DFT results

crystal  space group  case  theory  mean radial shift ⟨Δr⟩ of the defect's first neighbours (negative if inward) [angstrom]  maximum host-atom displacement [angstrom]
Zn4Cd2S3Se3  Pm  neutral vacant Zn site (site 2 of 4), calculated in a cell of 24 atoms  r²SCAN  -0.053  0.188